Calculated properties

| formula | symmetry | theory | result |
|---|---|---|---|
| BiAg2BaAs | P4/nmm | r2SCAN+rVV10 | states at the Fermi level per eV per atom of its element (Ba 5d) 0.14; states at the Fermi level per eV per atom of its element (Ag 4d) 0.067; states at the Fermi level per eV per atom of its element (Bi 6s) 0.046; states at the Fermi level per eV per atom of its element (Bi 6p) 0.49; states at the Fermi level per eV per atom of its element (As 4s) 0.008; states at the Fermi level per eV per atom of its element (As 4p) 0.38 |
| AuAgBaSb2 | P4/nmm | r2SCAN+rVV10 | interband ε2 (0.5 eV) 32; interband ε2 (0.75 eV) 16; interband ε2 (1 eV) 13; interband ε2 (1.25 eV) 7.7; interband ε2 (1.5 eV) 5.5; interband ε2 (2 eV) 13 |
| C6H8BaO10S2 | P-1 | r2SCAN+rVV10 shifted to the HSE06 gap | refractive index at long wavelengths 1.72; electronic permittivity 2.97; refractive index at 589 nm 1.76; birefringence at long wavelengths 0.227; birefringence at 589 nm 0.262; Abbe number 27 |
| MnAsS | Pmn21 | r2SCAN | mean Bader charge (Mn) 1.09 e; mean Bader charge (As) -0.20 e; mean Bader charge (S) -0.89 e |
| GdGaF6 | R-3 | r2SCAN | calculated least direct gap 6.81 eV |
| FeMgYLa2 | P4/mmm | r2SCAN | volume 30 Å³/atom |
| CaIn2Ga | I4/mmm | r2SCAN | absorption of a small sphere in water (400 to 700 nm) 12 μm²/μm³; absorption of a small sphere in water (700 to 1350 nm) 2.3 μm²/μm³ |
| FeMoB | Pmma | r2SCAN | largest spin moment within a sphere 2.11 μB; best other order less best altermagnet -49 meV per magnetic atom |